Computed values

The (01-18) surface of Ba2Mg(BO3)2 (R-3m) (ending in 2 O over B, from the bulk band edges) was studied in hybrid DFT (HSE06), where its ionization energy equals 5.56 eV.
Within hybrid DFT (HSE06), a complex of Hf on the Al site and a N-site vacancy in w-AlN is found to have a transition level above valence band (+3/+2) of 0.46 eV, a transition level below conduction band (+3/+2) of 5.14 eV, a transition level above valence band (+2/+1) of 2.83 eV, a transition level below conduction band (+2/+1) of 2.77 eV, a transition level above valence band (+1/0) of 3.34 eV and a transition level below conduction band (+1/0) of 2.26 eV.
Within r²SCAN with HSE06 band edges, Mg on the Dy site in hexagonal Dy₂O₃ (remark: further charges may be stable) is found to have a unpaired electrons outside 4f shells (charge +1) of 0.00, a unpaired electrons outside 4f shells (charge 0) of 1 and a unpaired electrons outside 4f shells (charge -1) of 0.00.
Within hybrid DFT (HSE06), interstitial Lu in orthorhombic CaLu₂O₄ (Pnma, No. 62) is found to have a transition level above valence band (+3/+1) of 4.40 eV, a transition level below conduction band (+3/+1) of 0.95 eV, a transition level above valence band (+1/0) of 4.55 eV and a transition level below conduction band (+1/0) of 0.80 eV.
Within DFT (r2SCAN), dilute B on the Si site in D03 Fe₃Si is found to have a heat of solution at saturation of 1.93 eV, a change of volume of -2.5 Å³ per solute atom and a solute moment of -0.1 μB.
Within DFT (r2SCAN), a (112̄0) slab of rhombohedral Sc₄PtZn₂Ga (R3̄m, No. 166) (Sc₄PtZn₂Ga-terminated, with Sc₄PtZn₂Ga beneath) is found to have a surface energy of 1.38 J/m2.
Within DFT (r2SCAN), a (110) slab of tetragonal La₃Ni₂B₂N₃ (I4/mmm, No. 139) (La₃B₂N₃-terminated, with 2 Ni beneath) is found to have a work function of 1.78 eV.
Within DFT (r2SCAN), a random solid solution of AlₓMo₁₋ₓN (x = 0.938) (P6₃mc, No. 186) is found to have a mixing energy of 53.6 meV/atom, an interaction parameter of 1.831 eV per shared site, a density of 3.55 g/cm³ and a volume above Vegard's law of 0.9 %.